Calculated properties

Task: estimate the r²SCAN result for wurtzite ZnO with Li on 16.7% of the cation sites and Al on 16.7% of the cation sites (stress-free, one quasi-random Zn32Li8Al8O48 cell, uniform polarization reversal through the layered hexagonal structure) (remark: not checked against measurements).
Answer: polarization reversal barrier 78.7 meV per formula unit, energy of the switched state relative to the initial state, with the dopant sites unchanged 3.0 meV per formula unit and Ps along c (ΔP/2) 86.4 μC/cm2